Calculated properties

## Au in Fm-3m, (001) surface, 12.2 Å film
PBEsol results
mean density of states in a window of roughly ±0.2 eV centred on E<sub>F</sub>: 0.271 states/eV per atom